First-principles data

Calculations on the Co3Ga2(110) surface (space group P4/mmm) (4.0 Å film) with HSE03 (remark: doubtful: the cells may be in different spin or electronic states, so their differences needn't come from the stated change) yield an E_vac − EF of 4.35 eV.
Calculations on the Ti5Ir6Zn(001) surface (space group Immm) (12.3 Å film) with DFT (LDA) yield an E_vac − EF of 4.27 eV.
Calculations on the Ta2NiGe(010) surface (space group P2_1/m) (3.6 Å film) with DFT-PBEsol yield an E_vac − EF of 4.28 eV.
Calculations on the BaSr2FeO5(010) surface (space group Immm) (8.8 Å film) with DFT-PBEsol (remark: doubtful) yield an E_vac − EF of 3.46 eV.
With DFT-r2SCAN, we obtain for the PdAg4Zn5(101) surface (space group P4/mmm) (12.1 Å film) an E_vac − EF of 4.15 eV.
With r2SCAN+SOC, we obtain for the NbIr3(0001) surface (space group P6_3/mmc) (8.9 Å film) an E_vac − EF of 5.36 eV.
Calculations on the Ba2RhPdGa(101) surface (space group P4/nmm) (8.5 Å film) with vdW-DF2 yield an E_vac − EF of 2.24 eV.
With HSE12s, we obtain for the Ta4Ga2N(100) surface (space group Pbam) (7.2 Å film) an E_vac − EF of 4.36 eV.
Calculations on the (110) surface of Rh3Cu7 (space group C2/m) (7.0 Å film) with DFT-PBEsol yield an E_vac − EF of 4.84 eV.
With DFT-HSE06, we obtain for a (11-20)-cut slab of Pd2AsTe (about 8 Å thick) an E_vac − EF of 4.95 eV.
With DFT-PBEsol, we obtain for the (010) surface of Cr2O3 (space group Immm) (5.8 Å film) (remark: not the ground state) an E_vac − EF of 4.16 eV. In experiments on Cr2O3 (R-3c), the work function is 5.8 eV (catalyst support, p-type).
Calculations on the V9Ir(100) surface (space group C2/m) (12.0 Å film) with DFT-r2SCAN yield an E_vac − EF of 3.83 eV.
Calculations on the (100) surface of Hf2AlSi2 (space group Immm) (7.7 Å film) with DFT-r2SCAN yield an E_vac − EF of 4.32 eV.
Calculations on the (11-20) surface of Ba2RhNi (space group R3m) (6.4 Å film) with BEEF-vdW yield an E_vac − EF of 2.62 eV.
Calculations on the (11-20) surface of Ru2Ni3Cu2 (space group R-3m) (5.2 Å film) with DFT-r2SCAN yield an E_vac − EF of 4.29 eV.
With DFT (LDA), we obtain for the MgZr3Co2(110) surface (space group P4/mmm) (8.6 Å film) an E_vac − EF of 3.38 eV.
Calculations on the AgTeSe4(110) surface (space group P2/c) (7.9 Å film) with WC yield an E_vac − EF of 4.94 eV.
With DFT-HSE06, we obtain for the (010) surface of SrInSn4 (space group Immm) (14.0 Å film) an E_vac − EF of 4.04 eV.
With DFT-r2SCAN, we obtain for the Ru2Co3Ni2(11-20) surface (space group R3m) (3.8 Å film) an E_vac − EF of 4.15 eV.
Calculations on a sheet of TaMoS4 (space group Pmma) (2 layers) with r2SCAN+D3(BJ) yield an E_vac − EF of 6.14 eV.
With DFT (LDA), we obtain for the Y8Ag2Ga(110) surface (space group C2/m) (9.8 Å film) an E_vac − EF of 2.35 eV.
With DFT-r2SCAN, we obtain for the HfPd2Au(110) surface (space group P4/mmm) (4.8 Å film) an E_vac − EF of 4.44 eV.
With r2SCAN+SOC, we obtain for the TaH2(111) surface (space group Fm-3m) (15.6 Å film) an E_vac − EF of 4.03 eV.
Calculations on a (100)-cut slab of Mn3Ga2Al2 (about 8 Å thick (on the ordered crystal's own axes), with Sn for the outermost Al) with DFT-HSE06 yield an E_vac − EF of 4.48 eV.
Calculations on the Ti2VN3(010) surface (space group P2_1/m) (8.8 Å film) with MGGAC yield an E_vac − EF of 3.25 eV.
With DFT-r2SCAN, we obtain for the Ta3Nb4Mn(110) surface (space group P4/mmm) (9.1 Å film) (remark: doubtful: the cells may be in different spin or electronic states, so their differences needn't come from the stated change) an E_vac − EF of 4.59 eV.
With TASK, we obtain for the (100) surface of Fe2NiB (space group Pnma) (7.9 Å film) an E_vac − EF of 3.91 eV.
With DFT-r2SCAN, we obtain for the Ti4Mo(100) surface (space group I4/m) (10.7 Å film) an E_vac − EF of 3.75 eV.
Calculations on the (11-20) surface of Ti3VAl2N2 (space group P3m1) (7.3 Å film) with r2SCAN+D3(BJ) yield an E_vac − EF of 3.40 eV.
Calculations on a (100)-cut slab of VRh2 (about 10 Å thick, with Ni for the outermost Rh) with DFT-PBEsol yield an E_vac − EF of 4.63 eV.
With DFT-HSE06, we obtain for the ZrNb2WN4(11-20) surface (space group P3m1) (7.4 Å film) an E_vac − EF of 3.89 eV.
With WC, we obtain for the Y2PtAg(110) surface (space group P4/mmm) (9.9 Å film) an E_vac − EF of 2.67 eV.